KCoF3 (P4/mmm), -1% uniaxial strain along [100] / GGA-PBEsol / cell length c: 4.069 angstrom / theoretical density: 3.969 g/cm³ / mean nearest-neighbor separation: 2.167 angstrom / minimum distance from K to its nearest neighbors: 2.823 angstrom / longest K–neighbour distance in the first coordination sphere: 2.861 angstrom / mean lateral strain ε_lat: 0.336 %; vs experimental value: unstrained KCoF3 (perovskite, Pm-3m): density = 3.82 g/cm³
ordered GaTe0.25Se0.75 (P3m1), +1% (0001) biaxial strain / PET-OMat-S+D3(BJ) (machine-learned potential) / V/N: 26 Å³/atom